trigonal SrMgO2 in P3121; SevenNet-0 (machine-learned potential); incompressibility: 83 GPa
rhombohedral Sc4RhNi2 in R-3m; SevenNet-l3i5 (machine-learned potential); incompressibility: 91 GPa